RPBE//rev-vdW-DF2 predicts that the elementary step HCOOH* → HCO* + OH* on Mo(321) at an Br precoverage of 6.3 nm⁻² (simulation cell of 1.11 nm² in the surface plane) has a reverse activation barrier from the separately adsorbed products of 1.98 eV and a ΔE_TS relative to the clean surface (gas-phase reference for both) of 1.32 eV.

r²SCAN+rVV10 predicts that a surface N atom (bonded to 2 H and Ga, and to Ga of the adsorbate; donating 2 H bonds to N; level with the adsorbate-free surface's top heavy atom) beside the adsorbed product of the step N-GaMe2* + NH3 → N-GaMe(NH2)* + CH4 (earlier: GaMe3 binds at N-H and loses Me as CH4) on GaN(10-10) with one NH2 on each surface Ga atom and one H on each surface N atom (at a coverage of 1.01/nm²) (remark: the product may have lower forms) has an internuclear distance of the nitrogen-hydrogen bond of 1.02 Å, an internuclear distance of the nitrogen-gallium bond of 1.93 Å, a N–Ga bond length to the adsorbate of 1.99 Å and a H···N length of the shortest donated hydrogen bond of 2.16 Å.

LAK on r²SCAN geometries gives an In atom (with a share of the trapped electrons; neighbours O at 2.06, 2.11, 2.20 and 2.21 Å; nearest metal Zn at 3.06 Å; 2.06 Å from the defect) at an O vacancy (charge 0; the missing O was bonded to 3 In and 1 Zn; nearest metals In at 2.1 Å, Zn at 2.1 Å, In at 2.1 Å, In at 2.4 Å and In at 3.8 Å) in a-InZnO (In:Zn = 5:1) (remark: such values missed their lab check, which had only other elements; a learned potential made the glass; it may ionize in a larger cell) a ¹¹⁵In NMR quadrupolar coupling parameter C_Q of 155 MHz and an EFG asymmetry parameter η of 0.73.

HSE06 ΔSCF on r²SCAN+rVV10 geometries gives a surface O atom (bonded to Si, and to V of the adsorbate; 0.3 Å below the adsorbate-free surface's top heavy atom) beside the adsorbed product of the step O-H* + V(NMe2)4 → O-V(NMe2)3* + HNMe2 on (101) surface of α-cristobalite SiO2 with a single-silanol density of 4.9 nm⁻² (at a coverage of 0.61/nm²) (remark: its lab check passed, but had no case like this; the product may have lower forms) an O 1s BE (vs. E_vac of the adsorbate-free surface, one-point calibration to experiment) of 536.38 eV and an O 1s binding energy shift relative to the substrate peak of -1.58 eV.